Calculated properties

- Sn7Ge15IrO44(AsO4) in P1: r²SCANh theoretical Eg^SOC 1.67 eV, crystal density 5.22 g/cm3, decomposition energy ΔEd (compound minus competing phases) 85 meV/atom
- In3Ga4Al5As12 in I-4: DD-RSH-CAM with spin-orbit coupling theoretical bandgap 1.69 eV
- LaPd2 in I4/mmm: r2SCAN crystal density 9.08 g/cm3, decomposition energy ΔEd (compound minus competing phases) 31 meV/atom, cohesive energy 4.87 eV atom⁻¹, density of states at the Fermi level 0.30 per eV per atom
- KCuTe in P63/mmc: r²SCAN+rVV10 crystal density 4.56 g/cm3, decomposition energy ΔEd (compound minus competing phases) 2 meV/atom, cohesive energy 3.21 eV atom⁻¹
- Tl2Se in P63/mmc: r²SCAN+rVV10 V/N 31.9 Å3/atom
- Rb2PaTaO6 in P63/mmc: r2SCAN crystal density 7.07 g/cm3, decomposition energy ΔEd (compound minus competing phases) 18 meV/atom, cohesive energy 6.37 eV atom⁻¹
- Sc2MgCu2 in P4/mbm: r2SCAN incompressibility 79 GPa
- BaCu9Al2 in I41/amd: r2SCAN incompressibility 95 GPa
- Heusler HoPd2Pb: r2SCAN incompressibility 110 GPa
- Zr6Sn2C in Fm-3m: PBEsol shear modulus G 34 GPa, tensile modulus 95 GPa
- NaCa3SiS3 in P-42m: r2SCAN shear modulus G 30 GPa, tensile modulus 73 GPa
- W2AlC in P-6m2: r2SCAN V/N 13.1 Å3/atom